First-principles data

low quartz (SiO2), Pt in an interstitial position, net spin 0 μB at charge +2 and 1 μB at charge +1
functional: HISS
remark: this method missed its lab check
(1+/2+) charge transition level above the VBM: 2.61 eV
(1+/2+) charge transition level below the CBM: 6.36 eV

an isolated pair of neutral Ne and Sn atoms, lowest electronic state found, relative to the separate atoms
functional: scalar-relativistic r2SCAN
remark: not checked against measurements
interatomic potential energy U(r) at r = 1.8 Å: 2.516 eV
interatomic potential energy U(r) at r = 2 Å: 1.101 eV
interatomic potential energy U(r) at r = 2.2 Å: 0.469 eV
interatomic potential energy U(r) at r = 2.4 Å: 0.183 eV
interatomic potential energy U(r) at r = 2.6 Å: 0.057 eV
interatomic potential energy U(r) at r = 2.8 Å: 0.004 eV

AlMe2Cl adsorbed on Si(111), with one OH on each top Si atom, coverage 0.87 per nm², intact
functional: r2SCAN+rVV10
remark: an idealized termination
minimum Al-O distance between adsorbate Al and surface O: 1.89 Å
shortest hydrogen bond donated by surface O-H groups, H···Cl distance: 2.15 Å
maximum adsorption-induced Al–Cl bond length change: 0.122 Å
maximum adsorption-induced Al–C bond length change: 0.017 Å

amorphous In-Ga-Zn oxide (In:Ga:Zn = 4:1:1), O atom (bonded to 4 In; 2.88 Å from the defect) at an O vacancy holding one H (charge +1; as H on metal; the missing O was bonded to 3 In and 1 Zn; nearest metals Zn at 1.9 Å, In at 2.1 Å, In at 2.2 Å, In at 2.4 Å and In at 3.6 Å)
functional: r²SCAN
remark: such values missed their lab check; a learned potential made the glass
nuclear quadrupole coupling constant C_Q of ¹⁷O: 1.35 MHz
η_Q: 0.61

a-InGaZnO4 (cooling rate 270 K/ps), O atom (bonded to 1 In and 3 Ga; 2.94 Å from the defect) at interstitial H (charge -1; as H on metal; nearest metals Zn at 1.6 Å, In at 1.9 Å, Zn at 2.9 Å, In at 3.1 Å and Ga at 3.2 Å)
functional: LAK on r2SCAN geometries
remark: such values missed their lab check; a learned potential made the glass; usually not the lowest form at this charge
nuclear quadrupole coupling constant C_Q of ¹⁷O: 0.89 MHz

HfZrO4 (Pc, no. 7), Ti atom occupying a Hf lattice site, polar orthorhombic phase, Hf and Zr in alternate (001) planes, charge -2, spin 1, about C1 symmetry, nucleus: Ti with 7 O at 2.15 to 2.41 Å, part of the defect and with the most spin
functional: DD-PBE0 on HSE06 geometries
remark: transition-metal guests' couplings missed their lab check; much of the isotropic part may be the PAW potential's error; the orbital term is left out, and may be large
⁴⁷Ti isotropic hyperfine coupling constant: 39.5 MHz

a 4-layer stack of H-MoTe2 in AbA CaC BcB CbC stacking, sites lettered from the bottom, anions in capitals
functional: r2SCAN+rVV10
remark: not checked against measurements
calculated band gap E_g: 1.00 eV

Si32P4O74 model of phosphosilicate glass with one phosphorus atom per eight silicon atoms, reaction P=O + NH3 → P(NH2)-OH of one molecule with one P=O bond, at one 1.46 Å bond picked as typical, with the attacked P bonded to O at 1.46, O at 1.55, O at 1.57 and O at 1.58 Å, and the double bond's O to 1 P
functional: r2SCAN+rVV10
remark: the glass is a bond-switching model; other bonds change too
ΔZPE of the pre-reaction complex (vs. free molecule + bare glass): 0.17 eV